DFT (r2SCAN) run on Mn substituting for Ru at the Σ7 (321)[-111] symmetric tilt grain boundary in CsCl-type RuAl, substituting for Ru 2.1 Å from the boundary plane, one solute atom per 1.00 nm² (remark: not checked against measurements) finished: E_seg relative to a substitutional site in bulk RuAl (negative if bound) = -0.17 eV
DFT (r2SCAN) run on Co substituting for Ru at the coincidence interface of RuAl(110) with Ta-terminated WC-type TaN(0001), substituting on the most compressed Ru site, one solute atom per 1.51 nm², matched at 6:10 surface cells, rotated by 24.7°, TaN strained by 1.6% and -0.5% (remark: not checked against measurements; an idealized interface, with no sites tried inside the TaN) finished: E_seg relative to a substitutional site in bulk RuAl (negative if bound) = 0.07 eV